{"compound": "AlPt2Ge", "space_group": "Pmc21, no. 26", "method": "DFT-PBEsol", "remark": "doubtful: the cell and its end members may not have kept one structure", "energy of mixing from PtGe and PtAl in the Pnma structure [meV/atom]": -20.91}